Computed values

According to GGA-PBEsol, a neutral zinc-on-palladium antisite in rhombohedral Al4 Pd1 Zn1 (R-3m) (24-atom cell) has an average outward displacement of the defect's nearest neighbors of 0.036 angstrom and a greatest distance moved by any host atom of 0.039 angstrom.